DFT results

When Li3AgF4 (Pm-3m) is calculated with optB88-vdW, the average volume per atom is 12 Å3/atom. We ran HISS on the (110) facet of tetragonal V₄W₃Cr (P4/mmm) (t_film = 10.7 Å) and found that its vacuum work function is 5.0 eV. We ran PET-MAD-S 1.6 (machine-learned potential) on RuPb2 (P42/mnm) and found that its bulk elastic modulus is 76 GPa. When the (010) facet of monoclinic potassium tetrafluoromanganate(III) (P2₁/c) (t_film = 7.7 Å) is calculated with MACE-MPA-0 (machine-learned potential), the E_surf is 0.3 J/m². When F substituting for O (site 4 of 8) in HfTa2TiO8 (Cm) (1 in 24) is calculated with HSE06, the D(E) averaged from about 0.4 eV below to about 0.4 eV above E_F is 0.070 states/eV per atom. When the point defect W_Ta in double perovskite barium lutetium tantalate (site fraction 1/4) is calculated with PBEsol (remark: doubtful), the energy of substitution is 3.3 eV. We ran optPBE-vdW on a (001) slab of CeSbTe (with a thickness of about 9 Å) and found that its total magnetic moment per atom is 0.3 μ_B/atom. When the (110) facet of cubic RuCoGaGe (F4̄3m) (t_film = 6.2 Å) is calculated with AM05, the vacuum work function is 4.6 eV. When Ge substituting for Bi in YBiO3 (C2/c) (1 in 8) is calculated with r2SCAN, the energy of substitution is 0.5 eV. When Sn substituting for Al in AgCdAlTe3 (Cm) (1 in 6) is calculated with SevenNet-l3i5 (machine-learned potential), the energy of substitution is 0.9 eV. We ran r2SCAN on triclinic Ir₄SnP₁₁ (P1) (mid pair) and found that its minimum distance between the two tin atoms is 3.191 angstrom. We ran r2SCAN on the (010) facet of orthorhombic Y₇Pt₂Se₂ (Imm2) (t_film = 7.5 Å) and found that its E_surf is 1.5 J/m².